First-principles data

compound	space group	case	functional	remark	result
CuCl adsorbed on the Al-terminated θ-CuAl2(001) surface	-	-	optB88-vdW//rev-vdW-DF2	the same calculation in rev-vdW-DF2 missed its lab check; some starts fell apart, so it may be short-lived	E_ad (negative = bound) -3.34 eV; formation energy w.r.t. Cu(s) + HCl(g) + H2(g) -1.32 eV
GaN (wurtzite), Mg content 16.7% and Ta content 8.33% of cation sites	-	stress-free, one quasi-random Ga36Mg8Ta4N48 cell	LDA	the same calculation in r2SCAN+rVV10 missed its lab check	ε_∞ perpendicular to c 5.86; electronic dielectric constant along [0001] 6.05
β-silicon nitride	P63/m	C_Si-C_Si associate, charge -2, Cs symmetry	HSE06 at r2SCAN's lattice	further local modes may be missing	mean bond length d_C–N from the second C of the defect pair to its 3 nearest N atoms (84-atom host supercell, 1×1×1 k-mesh) 1.470 Å; average distance between one of the two defect C atoms and 3 neighboring N atoms (84-site supercell, single k-point) 1.471 Å
ligand dissociation RuO(acac)* → acac* + RuO* on the (10-11) facet of Ru	-	acac: acetylacetonate	rev-vdW-DF2	DFT didn't follow the whole path	Ru-C bond length in the transition state (breaking bond) 4.41 Å; TS imaginary mode frequency with a frozen slab (absolute value) 30 1/cm; q_ads(TS), net Bader charge -1.29 e; zero-point energy correction to the forward activation energy 0.02 eV
breakdown of CH3CO already adsorbed on molybdenum (110) into CH3* and CO*	-	-	rev-vdW-DF2	this method missed its lab check	E_TS − E_IS, with the adsorbed reactant as initial state 1.37 eV
low quartz (silicon dioxide)	-	V_Si-Ge_Si associate, charge 0, atom: Ge with 4 O at 1.72 to 1.81 Å, part of the defect	r2SCAN	-	ground-state q_Bader(Ge) 2.55 e
alpha-aluminium oxide	-	N_O, charge +5, N relaxed off the site, like an interstitial beside a vacancy	r2SCAN	-	d(N–O) for the 2 closest O neighboring N or its starting site 1.28 Å; spring constant for stretching between nitrogen and each of the 2 closest oxygen atoms adjacent to it or to its initial position 36.8 eV/Å²; d(N–Al) for the 2 closest Al neighboring N or its starting site 2.82 Å; spring constant for stretching between nitrogen and each of the 2 closest aluminum atoms adjacent to it or to its initial position 0.5 eV/Å²; nitrogen–aluminum separation for the 3rd to 4th closest Al atoms in the combined coordination environment of N and its starting site 3.08 Å; k_stretch(N–Al) for the 3rd–4th closest Al to N among those adjacent to it or to its initial site 0.5 eV/Å²
TiSi2 (titanium disilicide)	Fddd	C54 structure, axes b < a < c, in compression along [010], other stresses relaxed	r2SCAN	-	lateral strain normal to both the load axis and [100] at 12% axial compression 2.9 %
β-gallia	C2/m	Li_Ga, tetrahedral Ga site, charge -2, no free-carrier scattering, 1e20 defects/cm³, averaged over directions	r2SCAN + T-matrix and Boltzmann transport	this method missed its lab check on dopants that give free carriers; the defect's scattering is probably a little low; the change in the bonds probably reaches beyond the atoms calculated	200 K lattice thermal conductivity 26.0 W m-1 K-1; 400 K lattice thermal conductivity 12.2 W m-1 K-1; 600 K lattice thermal conductivity 8.10 W m-1 K-1
amorphous InGaZnO4 of low density (4.75 g/cm³)	-	O atom (neighbours Ga at 1.88 Å (which has 4 O), Ga at 1.95 Å (4 O), Ga at 2.02 Å (4 O); 1.68 Å from the defect) at an O vacancy (charge +2; the missing O was bonded to 1 In and 2 Ga; nearest metals Ga at 1.9 Å, Ga at 2.0 Å, In at 2.4 Å, Ga at 3.3 Å and Ga at 3.5 Å)	HSE06 ΔSCF on r2SCAN geometries	not checked against measurements; a learned potential made the glass; without the cell's charged background, about 0.2 eV higher per unit of positive charge	core-electron binding energy shift ΔCEBE of O 1s from the O mean in the defect-free film 1.15 eV
clean Ge(001)-2×1	-	reaction C2H2(g) → C2H2* (addition to dangling bonds; one C atom bonds to each site) at neighbouring atoms of two dimers in one row (bare Ge and bare Ge), 2.56 nm² cell	r2SCAN+rVV10	not checked against measurements	energy of adsorption before reaction, with negative values for bound states -0.53 eV; overall reaction energy, from the separated reactants to the product -0.26 eV
BPSG dielectric containing three boron and two phosphorus atoms per 14 silicon atoms (represented by Si28B6P4O75)	-	reaction Si-O + NH3 → Si-NH2 + H-O of one molecule with one Si-O bond, at one 1.66 Å bond picked for a low transition state, with the attacked Si bonded to 4 O, and the leaving O to 1 P and 1 Si at an angle of 123° to the bond	r2SCAN on r2SCAN+rVV10 geometries	the same calculation in r2SCAN+rVV10 missed its lab check on reaction energies; the glass is a bond-switching model; other bonds change too; includes a lasting rearrangement of the glass	reaction energy relative to the gas-phase molecule and the pristine glass (negative = exothermic) 0.21 eV
pair of neutral F and Sr atoms in vacuum	-	lowest electronic state found, relative to the separate atoms	scalar-relativistic ωB97M-V	not checked against measurements	energy relative to the separated atoms at R = 0.15 Å 11266.9 eV; energy relative to the separated atoms at R = 0.2 Å 6608.8 eV; energy relative to the separated atoms at R = 0.25 Å 4194.0 eV; energy relative to the separated atoms at R = 0.3 Å 2757.0 eV; energy relative to the separated atoms at R = 0.35 Å 1877.3 eV; energy relative to the separated atoms at R = 0.4 Å 1323.0 eV
amorphous HfO2 with 6.7 F/nm²	-	ligand transfer F* + NbCl5 → Cl* + NbFCl4, which hands Cl to a top Hf atom (originally bonded to 5 F and 1 O), 1.19 nm² cell	ωB97M-V//r2SCAN+rVV10	r2SCAN+rVV10 missed its lab check on barriers; a higher saddle may lie on the way; a lower path may exist; one patch of a glass that a learned potential made; the barrier may be largely the molecule's release from another site; the surface is metastable, as it has a lower form	E_a from the adsorbed state 0.86 eV; TS energy relative to separated reactants -0.81 eV; transition-state energy relative to the adsorbed products 0.18 eV
gas-phase dissociative ionization e⁻ + TaCl(OEt) → Ta(OEt) + Cl⁺ + 2 e⁻	-	-	ωB97M-V//ωB97X-D3(BJ)	not checked against measurements; a ground state's spin is unsure; spin-contaminated	E_th (thermochemical, 0 K) 18.41 eV
the reaction CH3CH2C* → CH3CHC* + H* on Sc/Si-terminated ScSi(010) (axes c < a < b)	-	-	rev-vdW-DF2	-	C-H bond length in the transition state (breaking bond) 1.91 Å; TS imaginary mode frequency with a frozen slab (absolute value) 576 1/cm; q_ads(TS), net Bader charge -1.88 e; zero-point energy correction to the forward activation energy -0.18 eV
In-Ga-O in the amorphous phase (In:Ga at. ratio 1:1)	-	O atom (bonded to 2 In and 1 Ga; 2.74 Å from the defect) at interstitial H (charge -1; as H on metal; nearest metals Ga at 1.6 Å, Ga at 2.5 Å, Ga at 2.5 Å, In at 2.9 Å and Ga at 3.2 Å)	HSE06 on r2SCAN geometries	such values missed their lab check; a learned potential made the glass; usually not the lowest form at this charge	¹⁷O quadrupolar coupling constant C_Q 5.00 MHz
ZrSi2 (zirconium disilicide)	Cmcm	bound H–vacancy pair, with the vacancy on the Zr site,, H next to 1 Si and 1 Zr	r2SCAN	it has a very soft mode at the vacancy, so its vibrations are rough	H vibrational energy ħω (lowest of three modes, frozen host lattice) 28 meV; energy quantum of the second-highest of the three localised hydrogen vibrations with the host held fixed 142 meV; highest of the three localised-mode energies of hydrogen (frozen host) 163 meV
(NH2 + H)/AlN(10-10) at a coverage of one NH2 on each surface Al and one H on each surface N	-	reaction N-AlMeCl* + H → N-AlCl(CH2)* + H2 (hydrogen abstraction by a radical; following N-H* + AlMe2Cl → N-AlMeCl* + CH4; the grafted Al is bonded to one N and one NH2 of the surface), 0.93 nm² cell	RPBE//r2SCAN+rVV10	not checked against measurements	activation energy E_a measured from the adsorbed state 0.11 eV; E_TS relative to the separated reactants 0.21 eV; reverse energy barrier from the product state before desorption 0.45 eV; overall E_a (max. rise from any state to a later state, incl. desorption) 0.21 eV
pristine Rh(111)	-	surface Rh atom (bonded to H and 9 Rh, and to C of the adsorbate; level with the adsorbate-free surface's top heavy atom) beside reacted SiMe3Cl (split into C2H6Si (on Rh), CH3 (on Rh) and Cl (on Rh)), coverage 1.01 per nm²	r2SCAN+rVV10	other products may be lower	bond distance R(Rh–H) 1.83 Å; shortest Rh–Rh bond length 2.62 Å; maximum bond distance r_max(Rh–Rh) 2.75 Å; Rh–C bond length to the adsorbate 2.31 Å
MgO (magnesia)	Fm-3m	vanadium at the Mg position, neutral, 3 unpaired electrons	PBEsol	-	diagonal element of the isotropic on-site force-constant matrix of V 17.2 eV/Å²
SiHI3 adsorbed on Si-terminated Mo5Si3(110)	-	-	r2SCAN+rVV10//rev-vdW-DF2	the same calculation in rev-vdW-DF2 missed its lab check on binding energies	ΔG of adsorption at 200 °C and a pressure of 10 Pa, harmonic adsorbate model 0.44 eV; ΔG of adsorption at 300 °C and a pressure of 10 Pa, harmonic adsorbate model 0.71 eV; ΔG of adsorption at 400 °C and a pressure of 10 Pa, harmonic adsorbate model 0.98 eV
Si2N2O (disilicon dinitride oxide)	Cmc21	V_Si-O_N associate, charge -2, spin 1/2, about C1 symmetry, nucleus: Si with 3 N at 1.64 to 1.77 Å and 1 O at 1.65 Å, 3.08 Å from the atom with the most spin	PBEsol on HSE06 geometries	the isotropic part lacks core polarization	isotropic hyperfine constant a(²⁹Si) 11.4 MHz; silicon-29 dipolar hyperfine coupling constant (A∥ − A_iso)/2 0.73 MHz
an isolated pair of neutral Se and Sb atoms	-	lowest electronic state found, spin-unrestricted	scalar-relativistic r2SCAN	-	expectation value of the total spin-squared operator S² at r = 1.3 Å 0.76; expectation value of the total spin-squared operator S² at r = 1.4 Å 0.76; expectation value of the total spin-squared operator S² at r = 1.5 Å 0.76; expectation value of the total spin-squared operator S² at r = 1.6 Å 0.76; expectation value of the total spin-squared operator S² at r = 1.8 Å 0.76; expectation value of the total spin-squared operator S² at r = 2 Å 0.76